Ta4Al2C5 (P-3m1, #164) was studied in GGA-PBEsol, where its volume equals 11.4 Å^3/atom.

Within HSEsol, MgAl4Te7 (P1, #1) is found to have a volume of 31.1 Å^3/atom.